DFT results

Formula & Space group & System & Method & Mean outward displacement of first-shell atoms from the defect site [angstrom] & Largest displacement magnitude among host-lattice atoms [angstrom] \\
\hline
ordered Ta$_{0.5}$Nb$_{0.5}$Ga$_{3}$ & C2/m, no. 12 & neutral Vac$_{Ga}$ defect (next to 8 Ga, 2 Nb and 2 Ta), 24-atom simulation cell & GGA-PBE & -0.055 & 0.128 \\
SnSi$_{5}$ & P2$_{1}$/m, no. 11 & neutral Vac$_{Si}$ defect (site 1 of 5), 24-atom simulation cell & r²SCAN & -0.433 & 0.741 \\
ordered Sn$_{0.5}$Ge$_{0.5}$S$_{0.5}$Se$_{0.5}$ & R3m, no. 160 & neutral Se$_{Sn}$ defect, 28-atom simulation cell & GGA-PBEsol & 0.185 & 0.593 \\
vanadium aluminum carbide MAX phase & - & neutral Va$_{Al}$ defect, 32-atom simulation cell & r²SCAN & -0.011 & 0.069 \\